DFT results

crystal & space group & theory & formation energy from the elements [eV per atom] \\
\hline
VPt12Al3 & P4/mmm & r2SCAN & -0.69 \\
ordered AgGa₀.₅Al₁.₅ & No. 194 & r2SCAN & 0.02 \\
Sc₃Zr₂In & No. 26 & r2SCAN & -0.15 \\
PbTiS₂ & No. 166 & r2SCAN & -1.19 \\